First-principles data

1. rhombohedral bismuth oxide fluoride (BiOF) in R-3m: HISS theoretical lowest direct bandgap 5.226 eV [observed: BiOF (P4/nmm): band gap = 3.6 eV (approximate value)]